| compound | symmetry | theory | remark | heat of formation [eV/atom] |
|---|---|---|---|---|
| Hf2 S1 Se5 Sn1 | P3m1 | r2SCAN+D3(BJ) | - | -1.23 |
| WNi3Mg2 | P4/mmm | TPSS | - | -0.03 |
| Cu1 Ge2 Pd1 Sr1 | I-4m2 | HSE06 hybrid DFT | - | -0.57 |
| Ga2 La1 Zn1 | P4/mmm | mBEEF | - | -0.38 |
| Cu1 N1 Sr6 | C2/m | r2SCAN+D3(BJ) | - | -0.20 |
| As1 Cu1 Zn1 | P63mc | PET-MAD-S 1.6 (machine-learned potential) | - | -0.11 |
| In3SbP3As | Amm2 | GAM | doubtful: it relaxed to a cell whose proportions differ from the given one's by over 8% | 0.10 |
| NbV5In2 | I4/mmm | HSE06 hybrid DFT | - | -0.02 |
| Ba2SnBiO6 | Fm-3m | DFT (PBEsol) | - | -2.11 |
| Hf1 Hg1 Ti1 | P4/nmm | DFT (PBEsol) | - | -0.06 |
| Cd1 Mg5 O8 Zn2 | P4/mmm | HSE06 hybrid DFT | - | -2.22 |
| SrPtZnAl2 | I4mm | vdW-DF-C09 | - | -0.64 |
| Ag1 Co1 Cu1 Ni1 | Pmm2 | PET-OMat-S (machine-learned potential) | - | 0.27 |
| Al1 Co5 | Cmmm | DFT-LDA | doubtful: it includes the strain energy of another functional's geometry | -0.11 |
| AgInSn | Ima2 | DFT-LDA | doubtful: it includes the strain energy of another functional's geometry | -0.02 |
| Ir7 Sn1 | Fm-3m | r2SCAN meta-GGA | - | 0.02 |
| Ag2 Na1 Te2 Tl1 | P-3m1 | DFT (PBEsol) | - | -0.32 |
| Ag3 Au1 Ga2 La2 Mg2 | C2 | r2SCAN+SOC | - | -0.42 |
| Hf2 Zn1 | I4/mmm | TPSS | - | -0.18 |
| LaGaAl | P63/mmc | rVV10 | - | -0.58 |
| Ga3B2P5 | R3m | PET-OMat-S (machine-learned potential) | - | -0.19 |
| Nb1 Pt3 W2 | P4/mmm | PBEsol+SOC | doubtful: it includes the strain energy of another functional's geometry | -0.34 |
| Cu1 Rh1 Si1 Zn1 | F-43m | r2SCAN+SOC | - | -0.15 |
| Al1 Bi1 Te3 | P21/m | DFT (PBEsol) | - | -0.21 |